First-principles data

α-cristobalite SiO2(101) with 4.9 single silanols per nm², surface O atom (bonded to Si, and to Ti of the adsorbate; 0.3 Å below the adsorbate-free surface's top heavy atom) beside the adsorbed product of the step O-SiMe3* + Ti(OiPr)4 → O-Ti(OiPr)3* + SiMe3(OiPr) (earlier: SiMe3(NMe2) binds at O-H and loses NMe2 as HNMe2), coverage 0.61 per nm²; PBEsol ΔSCF on r2SCAN+rVV10 geometries (remark: its lab check passed, but had no case like this; the product may have lower forms); core-level O 1s binding energy (from the vacuum level of the adsorbate-free surface, calibrated to one measured line): 536.90 eV; core-level O 1s binding-energy shift (relative to the substrate's own line): -1.04 eV
bare m-ZrO2(-111) surface, O atom (in C9H21O3Ti; bonded to C and Ti, and to Zr of the surface; one of 2 alike) of reacted Ti(OiPr)4 (split into C9H21O3Ti (on O and Zr) and C3H7O (on Zr)), coverage 0.56 per nm²; PBEsol ΔSCF on r2SCAN+rVV10 geometries (remark: its lab check passed, but had no case like this; other products may be lower); core-level O 1s binding energy (from the vacuum level of the adsorbate-free surface, calibrated to one measured line): 536.80 eV; core-level O 1s binding-energy shift (relative to the substrate's own line): 1.46 eV
bare m-HfO2(001) surface, surface O atom (bonded to 2 Hf, and to C of the adsorbate; 0.1 Å above the adsorbate-free surface's top heavy atom; O-Hf 2.17 to 2.30 Å, O-adsorbate C 1.31 Å) beside reacted hexafluorobutadiene (split into C4F4 (on Hf and O) and 2 × F (on Hf)), coverage 0.95 per nm²; r2SCAN ΔSCF on r2SCAN+rVV10 geometries (remark: its lab check passed, but had no case like this; the surface is metastable, as it has a lower form; other products may be lower); core-level O 1s binding energy (from the vacuum level of the adsorbate-free surface, calibrated to one measured line): 538.05 eV; core-level O 1s binding-energy shift (relative to the substrate's own line): 2.01 eV; initial-state part of the O 1s shift (relative to the substrate's own line): 1.02 eV; final-state (screening) part of the O 1s shift (relative to the substrate's own line): 0.99 eV
clean AlN(10-10) surface, O atom (bonded to C, and to Al of the surface) of intact adsorbed hexafluoroacetylacetone (enol), coverage 1.08 per nm²; HSE06 ΔSCF on r2SCAN+rVV10 geometries (remark: its lab check passed, but had no case like this; at best metastable, as a reacted form is lower); core-level O 1s binding energy (from the vacuum level of the adsorbate-free surface, calibrated to one measured line): 536.71 eV
adsorbate-free Cu (111) facet, O atom (in OH; bonded to H, and to 3 Cu of the surface) of the adsorbed product of the step H2O → OH* + H* (H2O dissociates at a bond to H), coverage 1.14 per nm²; RPBE ΔSCF on r2SCAN+rVV10 geometries (remark: the product may have lower forms); core-level O 1s binding energy (from the Fermi level, calibrated to one measured line): 531.21 eV
monoclinic HfO2(010) sandwiched between TiN(001) electrodes with an excess of 3.7 O atoms/nm², O atom (bonded to 1 Ti at 1.87 Å and 2 Hf at 2.07 to 2.27 Å; 2.0 Å from the defect's centre; 2.1 Å into the monoclinic HfO2(010) from the electrode's outer plane) at a Ti vacancy (in the electrode's outer plane) in a stack; LAK ΔSCF on r2SCAN geometries (remark: atoms' shifts narrowly missed their lab check; one small model of the interface; includes a wider rearrangement of the stack; atoms move off their sites; the oxide's binding energies are probably too high); core-level O 1s binding energy (from the Fermi level, calibrated to one measured line): 530.94 eV
hydroxylated wurtzite ZnO(0001) surface with 5.6 OH per nm² in bridge sites, surface O atom (bonded to H and Zn, and to In of the adsorbate; 0.6 Å above the adsorbate-free surface's top heavy atom) beside the adsorbed product of the step O-H* + InCp → O-In* + CpH, coverage 0.92 per nm²; PBEsol ΔSCF on r2SCAN+rVV10 geometries (remark: its lab check passed, but had no case like this; the slab has an unscreened polarization field; the slab's own field lowers the top's lines by roughly 0.2 eV against the substrate's; the product may have lower forms); core-level O 1s binding energy (from the vacuum level of the adsorbate-free surface, calibrated to one measured line): 534.58 eV; core-level O 1s binding-energy shift (relative to the substrate's own line): 1.06 eV
adsorbate-free Al (111) facet, O atom (bonded to C; one of 2 alike) of intact adsorbed CoCp(CO)2, coverage 0.91 per nm²; PBEsol ΔSCF on r2SCAN+rVV10 geometries (remark: its lab check passed, but had no case like this; partly dissociated, with a bond stretched by over 18%); core-level O 1s binding energy (from the Fermi level, calibrated to one measured line): 532.54 eV
bare α-Al2O3(0001), O atom (in C11H10Co2O5; bonded to C; one of 5 alike) of the adsorbed product of the step CCTBA → CO* + C11H10Co2O5* (CCTBA dissociates at its Co-C bond), coverage 0.73 per nm²; r2SCAN ΔSCF on r2SCAN+rVV10 geometries (remark: its lab check passed, but had no case like this; the product may have lower forms; less sure, as electrons probably drifted into a level that the hole pulls down); core-level O 1s binding energy (from the vacuum level of the adsorbate-free surface, calibrated to one measured line): 538.28 eV; core-level O 1s binding-energy shift (relative to the substrate's own line): 2.95 eV; final-state (screening) part of the O 1s shift (relative to the substrate's own line): -0.24 eV
amorphous Al2O3 between TaN(001) electrodes, mean line of the regular O atoms 3 to 5.5 Å from the metal in the amorphous Al2O3 in a stack; r2SCAN ΔSCF (remark: one small model of the interface; the stack has a lower, rebuilt form; the oxide's binding energies are probably too high); core-level O 1s binding energy (from the Fermi level, calibrated to one measured line): 532.70 eV
bare CoSi2(111), ending in a Si-Co-Si trilayer, O atom (bonded to W, and to Si of the surface) of intact adsorbed WOCl4, coverage 0.91 per nm²; PBEsol ΔSCF on r2SCAN+rVV10 geometries (remark: its lab check passed, but had no case like this; partly dissociated, with a bond stretched by over 18%; at best metastable, as a reacted form is lower); core-level O 1s binding energy (from the Fermi level, calibrated to one measured line): 531.00 eV
clean In0.5Ga0.5As(110) surface, O atom (bonded to As and 2 Ga of the surface) of reacted O3 (split into O2 (on As and Ga) and O (on As and Ga)), coverage 0.69 per nm²; r2SCAN ΔSCF on r2SCAN+rVV10 geometries (remark: its lab check passed, but had no case like this; the alloy is an ordered stand-in; other products may be lower); core-level O 1s binding energy (from the vacuum level of the adsorbate-free surface, calibrated to one measured line): 535.56 eV
2×1-reconstructed Si(100) slab with both atoms of every dimer singly H-terminated, O atom (in C4H10O2Sb; bonded to C and Sb; one of 2 alike) of the adsorbed product of the step Si-H* + Sb(OEt)3 → Si-Sb(OEt)2* + EtOH, coverage 0.85 per nm²; PBEsol ΔSCF on r2SCAN+rVV10 geometries (remark: its lab check passed, but had no case like this; the product may have lower forms; less sure, as electrons probably drifted into a level that the hole pulls down); core-level O 1s binding energy (from the vacuum level of the adsorbate-free surface, calibrated to one measured line): 535.79 eV
hydroxylated bixbyite Y2O3(111), with 3.1 bridging OH per nm², surface O atom (bonded to H and 3 Y; donating an H bond to O; 0.6 Å below the adsorbate-free surface's top heavy atom) beside reacted EtOH (split into C2H5O (on Y) and H (on O)), coverage 0.52 per nm²; HSE06 ΔSCF on r2SCAN+rVV10 geometries (remark: its lab check passed, but had no case like this; other products may be lower); core-level O 1s binding energy (from the vacuum level of the adsorbate-free surface, calibrated to one measured line): 535.21 eV; core-level O 1s binding-energy shift (relative to the substrate's own line): 2.40 eV
hydroxylated β-Ga2O3(010) (5.8 terminal OH/nm², 5.8 bridging OH/nm²), surface O atom (bonded to 2 H and Ga; donating an H bond to O; 0.2 Å below the adsorbate-free surface's top heavy atom) beside reacted HCOOH (split into CHO2 (on Ga) and H (on O)), coverage 0.73 per nm²; r2SCAN ΔSCF on r2SCAN+rVV10 geometries (remark: its lab check passed, but had no case like this; other products may be lower); core-level O 1s binding energy (from the vacuum level of the adsorbate-free surface, calibrated to one measured line): 538.53 eV; core-level O 1s binding-energy shift (relative to the substrate's own line): 2.79 eV; initial-state part of the O 1s shift (relative to the substrate's own line): 1.38 eV; final-state (screening) part of the O 1s shift (relative to the substrate's own line): 1.41 eV
hydroxylated anatase TiO2(001), with 4.7 terminal OH per nm², surface O atom (bonded to 2 Ti, and to Ti of the adsorbate; 1.0 Å below the adsorbate-free surface's top heavy atom) beside the adsorbed product of the step O-H* + TiCl4 → O-TiCl3* + HCl, coverage 0.78 per nm²; r2SCAN ΔSCF on r2SCAN+rVV10 geometries (remark: its lab check passed, but had no case like this; the real surface's full reconstruction is left out; the product may have lower forms); core-level O 1s binding energy (from the vacuum level of the adsorbate-free surface, calibrated to one measured line): 535.93 eV; core-level O 1s binding-energy shift (relative to the substrate's own line): 0.27 eV; initial-state part of the O 1s shift (relative to the substrate's own line): 0.13 eV; final-state (screening) part of the O 1s shift (relative to the substrate's own line): 0.14 eV
bare zinc-blende ZnS(110), O atom (bonded to S and Zn of the surface; O-surface S 1.51 Å, O-surface Zn 1.96 Å; one of 2 alike) of reacted O3 (split into 3 × O (on S and Zn)), coverage 0.82 per nm²; r2SCAN ΔSCF on r2SCAN+rVV10 geometries (remark: its lab check passed, but had no case like this; other products may be lower); core-level O 1s binding energy (from the vacuum level of the adsorbate-free surface, calibrated to one measured line): 536.57 eV
clean (0001) surface of β-Si3N4, O atom (bonded to C and Si, and to Si of the surface; O-C 1.49 Å, O-Si 1.85 Å, O-surface Si 1.75 Å) of intact adsorbed Si(OEt)4, coverage 0.67 per nm²; PBEsol ΔSCF on r2SCAN+rVV10 geometries (remark: its lab check passed, but had no case like this; the surface is metastable, as it has a lower form; partly dissociated, with a bond stretched by over 18%); core-level O 1s binding energy (from the vacuum level of the adsorbate-free surface, calibrated to one measured line): 539.21 eV
hydroxyl-terminated MgO(111) with 13.1 bridging OH groups per square nanometer, surface O atom (bonded to H and 2 Mg, and to Mo of the adsorbate; donating 2 H bonds to O; 0.5 Å above the adsorbate-free surface's top heavy atom) beside intact adsorbed MoO2Cl2, coverage 1.09 per nm²; HSE06 ΔSCF on r2SCAN+rVV10 geometries (remark: its lab check passed, but had no case like this; a bond of the surface opens); core-level O 1s binding energy (from the vacuum level of the adsorbate-free surface, calibrated to one measured line): 534.58 eV; core-level O 1s binding-energy shift (relative to the substrate's own line): 2.49 eV
clean Ge(100)-p(2×2) with buckled dimers, O atom (in MoO2; bonded to Mo, and to Ge of the surface) of the adsorbed product of the step MoO2Cl* → MoO2* + Cl* (earlier: MoO2Cl2 dissociates at its bond to Cl), coverage 0.78 per nm²; PBEsol ΔSCF on r2SCAN+rVV10 geometries (remark: its lab check passed, but had no case like this; the product may have lower forms); core-level O 1s binding energy (from the vacuum level of the adsorbate-free surface, calibrated to one measured line): 534.89 eV
adsorbate-free Co (0001) facet, O atom (bonded to H and C, and to Co of the surface) of intact adsorbed CF3COOH, coverage 1.19 per nm²; r2SCAN ΔSCF on r2SCAN+rVV10 geometries (remark: its lab check passed, but had no case like this); core-level O 1s binding energy (from the Fermi level, calibrated to one measured line): 533.03 eV
monoclinic ZrO2(010) sandwiched between TiN(001) electrodes with an excess of 5.5 O atoms/nm², O atom (bonded to 3 Zr at 2.10 to 2.26 Å and 1 Y at 2.25 Å; bonded to the added Y; 4.5 Å into the monoclinic ZrO2(010) from the electrode's outer plane) at Y on Zr's site (2.9 Å into the monoclinic ZrO2(010) from the electrode's outer plane) in a stack; LAK ΔSCF on r2SCAN geometries (remark: atoms' shifts narrowly missed their lab check; one small model of the interface; the oxide's binding energies are probably too high); core-level O 1s binding energy (from the Fermi level, calibrated to one measured line): 530.68 eV